At the GGA-PBEsol level, PdFe8Pt3 (space group P2/m, #10) shows a computed band gap of 0.00 eV.

At the mBJ level, SrMg2Sb2O8 (space group P-3, #147) (on the lattice of SrMg2P2O8) shows a CBM effective mass of 0.67 m_e.